Calculated properties

According to transition-state theory on optB88-vdW//r²SCAN+rVV10, the reaction N-H* + Ru(tmm)(CO)3 → N-Ru(CO)3(tmm·H)* (Ru(tmm)(CO)3 = tricarbonyl(trimethylenemethane)ruthenium) at a full inhibitor layer of acetic acid (bound by AcOH + NH2* → C2H3O2* + NH3; 4.3 per nm²) on amorphous Si3N4 surface with 4.3 NH2 nm⁻² and 4.3 NH nm⁻² (1.16 nm² cell, gas at 10 Pa) (remark: not checked against measurements; its edge-sharing tetrahedra may be unusually reactive; one patch of a glass that a learned potential made; other bonds change too; the product can fall back, so it assumes a further step that takes 1 s; the slab has a lower form; with estimated vibrations) has a log10 of the net rate per site in s⁻¹, ignoring competing reactions (150 °C) of -23.5, a log10 of the net rate per site in s⁻¹, ignoring competing reactions (250 °C) of -20.9 and a log10 of the net rate per site in s⁻¹, ignoring competing reactions (350 °C) of -19.7.
According to transition-state theory on rev-vdW-DF2//r²SCAN+rVV10, the reaction [C4H9S]* + Ta(NMe2)5 → NMe2* + [C4H9S]Ta(NMe2)4 (Ta(NMe2)5 = pentakis(dimethylamido)tantalum) at a full inhibitor layer of butanethiol (bound by BuSH → C4H9S* + ½ H2; 6.1 per nm²) on pristine Cu(111) (1.48 nm² cell, gas at 10 Pa) (remark: not checked against measurements; a surface atom is drawn up, over an unknown barrier; an inhibitor lifts off the surface, over an unknown barrier; from a constrained structure, not a true saddle; includes a rearrangement of the surface; the final products' energy is unknown; the top may be a constrained point on the way into the layer; with estimated vibrations) has a log10 of the net rate per site in s⁻¹, ignoring competing reactions (150 °C) of -30.9, a log10 of the net rate per site in s⁻¹, ignoring competing reactions (250 °C) of -25.3 and a log10 of the net rate per site in s⁻¹, ignoring competing reactions (350 °C) of -21.5.
According to transition-state theory on optB88-vdW//r²SCAN+rVV10, the reaction [C6H4N3]* + HfCl4 → Cl* + [C6H4N3]HfCl3 at a full inhibitor layer of benzotriazole (bound by benzotriazole + OH* → C6H4N3* + H2O; 2.1 per nm²) on amorphous SiO2 with 4.1 OH per 100 Å² of surface (1.45 nm² cell, gas at 10 Pa) (remark: not checked against measurements; an unconfirmed saddle; one patch of a glass that a learned potential made; the slab has a lower form; with estimated vibrations) has a log10 of the net rate per site in s⁻¹, ignoring competing reactions (150 °C) of -5.5, a log10 of the net rate per site in s⁻¹, ignoring competing reactions (250 °C) of -3.7 and a log10 of the net rate per site in s⁻¹, ignoring competing reactions (350 °C) of -3.1.
According to transition-state theory on r²SCAN+rVV10, the reaction HfCp2Me2 → Hf(C5H5)2Me* + Me* (HfCp2Me2 = bis(cyclopentadienyl)dimethylhafnium) on clean TiN(100) (1.16 nm² cell, gas at 10 Pa) (remark: this method missed its lab check on sticking probabilities; the product can fall back, so it assumes a further step that takes 1 s) has a log10 of the net rate per site in s⁻¹, ignoring competing reactions (150 °C) of -9.6, a log10 of the net rate per site in s⁻¹, ignoring competing reactions (250 °C) of -10.3, a log10 of the net rate per site in s⁻¹, ignoring competing reactions (350 °C) of -10.7 and a log10 of the net rate per site in s⁻¹, ignoring competing reactions (450 °C) of -11.0.
According to transition-state theory on r²SCAN+rVV10, the reaction WF6 → WF5* + F* at a full inhibitor layer of bis(dimethylamino)dimethylsilane (bound by SiMe2(NMe2)2 + H* → SiC4H12N* + C2H7N; 1.8 per nm²), less one molecule per cell, on amorphous Al2O3 with 7.2 OH per nm² (1.11 nm² cell, gas at 10 Pa) (remark: not checked against measurements; from a constrained structure, not a true saddle; one patch of a glass that a learned potential made; other bonds change too; the product can fall back, so it assumes a further step that takes 1 s; the slab has a lower form; the top may be a constrained point on the way into the layer; with estimated vibrations) has a log10 of the net rate per site in s⁻¹, ignoring competing reactions (250 °C) of 1.5, a log10 of the net rate per site in s⁻¹, ignoring competing reactions (400 °C) of 0.7 and a log10 of the net rate per site in s⁻¹, ignoring competing reactions (550 °C) of -1.6.
According to transition-state theory on rev-vdW-DF2//r²SCAN+rVV10, the reaction HfCp(NMe2)3 → C11H22HfN3* + H* (by C-H scission; HfCp(NMe2)3 = (cyclopentadienyl)tris(dimethylamido)hafnium) at a full inhibitor layer of butylamine (bound by BuNH2 → C4H10N* + ½ H2; 2.5 per nm²), less one molecule per cell, on bare Ru(0001) (1.57 nm² cell, gas at 10 Pa) (remark: not checked against measurements; an unconfirmed saddle; assumes that the H is carried off; with estimated vibrations) has a log10 of the net rate per site in s⁻¹, ignoring competing reactions (150 °C) of 3.9, a log10 of the net rate per site in s⁻¹, ignoring competing reactions (250 °C) of 3.5 and a log10 of the net rate per site in s⁻¹, ignoring competing reactions (350 °C) of 2.0.
At the transition-state theory on r²SCAN+rVV10 level, the reaction HfCp(OMe)3 → Hf(C5H5)(OMe)2* + OMe* (HfCp(OMe)3 = (cyclopentadienyl)trimethoxohafnium) on bare W(110) (1.13 nm² cell, gas at 10 Pa) (remark: this method missed its lab check on sticking probabilities; the product can fall back, so it assumes a further step that takes 1 s) shows a log10 of the net rate per site in s⁻¹, ignoring competing reactions (150 °C) of 1.9, a log10 of the net rate per site in s⁻¹, ignoring competing reactions (250 °C) of 1.6, a log10 of the net rate per site in s⁻¹, ignoring competing reactions (350 °C) of 1.4 and a log10 of the net rate per site in s⁻¹, ignoring competing reactions (450 °C) of 1.2.
According to transition-state theory on ωB97M-V//r²SCAN+rVV10, the reaction O-H* + MoO2Br2 → O-MoOBr2(OH)* on amorphous TiO2 with 4.1 OH per 100 Å² of surface (1.46 nm² cell, gas at 10 Pa) (remark: r2SCAN+rVV10 missed its lab check on sticking probabilities; a higher saddle may lie on the way; an unconfirmed saddle; from a constrained structure, not a true saddle; one patch of a glass that a learned potential made; the product can fall back, so it assumes a further step that takes 1 s; with estimated vibrations) has a log10 of the net rate per site in s⁻¹, ignoring competing reactions (150 °C) of -1.2, a log10 of the net rate per site in s⁻¹, ignoring competing reactions (250 °C) of -3.1, a log10 of the net rate per site in s⁻¹, ignoring competing reactions (350 °C) of -4.9 and a log10 of the net rate per site in s⁻¹, ignoring competing reactions (450 °C) of -6.2.
According to transition-state theory on HSE06-D3(BJ)//r²SCAN+rVV10, the reaction SiMe2(NMe2)2 → SiC6H18N2(H)* (in which the surface's O-H bond parts, with what it took from the surface in brackets; SiMe2(NMe2)2 = bis(dimethylamino)dimethylsilane) on a-MoO3 surface (4.1 OH nm⁻²) representing the native oxide of molybdenum (1.46 nm² cell, gas at 10 Pa) (remark: r2SCAN+rVV10 missed its lab check on sticking probabilities; an electron probably moves on adsorption; no saddle was found; one patch of a glass that a learned potential made; the adsorbed molecule is an ion; the product can fall back, so it assumes a further step that takes 1 s) has a log10 of the net rate per site in s⁻¹, ignoring competing reactions (150 °C) of 3.7, a log10 of the net rate per site in s⁻¹, ignoring competing reactions (250 °C) of 0.2, a log10 of the net rate per site in s⁻¹, ignoring competing reactions (350 °C) of -2.2 and a log10 of the net rate per site in s⁻¹, ignoring competing reactions (450 °C) of -3.9.
At the transition-state theory on HSE06-D3(BJ)//r²SCAN+rVV10 level, the reaction O-H* + HfCp2Cl2 → O-Hf(C5H5)Cl2* + CpH (HfCp2Cl2 = dichlorobis(cyclopentadienyl)hafnium) at a full inhibitor layer of butanethiol (bound by BuSH + OH* → C4H9S* + H2O; 3.3 per nm²), less one molecule per cell, on amorphous HfO2 with 6.7 OH per 100 Å² of surface (1.19 nm² cell, gas at 10 Pa) (remark: not checked against measurements; from a constrained structure, not a true saddle; one patch of a glass that a learned potential made; with estimated vibrations) shows a log10 of the net rate per site in s⁻¹, ignoring competing reactions (150 °C) of -6.6, a log10 of the net rate per site in s⁻¹, ignoring competing reactions (250 °C) of -5.7 and a log10 of the net rate per site in s⁻¹, ignoring competing reactions (350 °C) of -5.2.
At the transition-state theory on rev-vdW-DF2//r²SCAN+rVV10 level, the reaction MoOCl4 → MoOCl3* + Cl* on pristine Ta(110) (1.23 nm² cell, gas at 10 Pa) (remark: this method missed its lab check on sticking probabilities; a lower, reacted state exists; an upper limit; no saddle was found; other bonds change too) shows a log10 of the net rate per site in s⁻¹, ignoring competing reactions (150 °C) of 4.2, a log10 of the net rate per site in s⁻¹, ignoring competing reactions (250 °C) of 4.2, a log10 of the net rate per site in s⁻¹, ignoring competing reactions (350 °C) of 4.1 and a log10 of the net rate per site in s⁻¹, ignoring competing reactions (450 °C) of 4.1.
At the transition-state theory on HSE06-D3(BJ)//r²SCAN+rVV10 level, the reaction HfCp(OMe)3 → HfC8H14O3(H)* (in which the surface's O-H bond parts, with what it took from the surface in brackets; HfCp(OMe)3 = (cyclopentadienyl)trimethoxohafnium) on amorphous Ta2O5 with 4.7 OH per 100 Å² of surface (1.27 nm² cell, gas at 10 Pa) (remark: r2SCAN+rVV10 missed its lab check on sticking probabilities; from a constrained structure, not a true saddle; includes a rearrangement of the surface; one patch of a glass that a learned potential made; the product can fall back, so it assumes a further step that takes 1 s; the slab has a lower form; with estimated vibrations) shows a log10 of the net rate per site in s⁻¹, ignoring competing reactions (150 °C) of 3.1, a log10 of the net rate per site in s⁻¹, ignoring competing reactions (250 °C) of 2.6, a log10 of the net rate per site in s⁻¹, ignoring competing reactions (350 °C) of -0.2 and a log10 of the net rate per site in s⁻¹, ignoring competing reactions (450 °C) of -2.9.